Simulation summary

Q: What does DFT (r2SCAN) give for MnAl4CuSe8 (space group R3m, rhombohedral)?
A: The density is 4.843 g/cm³, the mean distance to the nearest neighbour is 2.441 Å, the lattice constant a is 7.469 Å, the lattice constant c is 18.27 Å and the mean distance from the Al site to its first shell of neighbours is 2.540 Å.